Calculations on ZrTi2Ni4Si4 (Immm) with BEEF-vdW (remark: doubtful: it includes the strain energy of another functional's geometry) yield a mixing energy relative to Ti$_3$Ni$_4$Si$_4$ and Zr$_3$Ni$_4$Si$_4$ in the Immm structure of -23.98 meV per atom.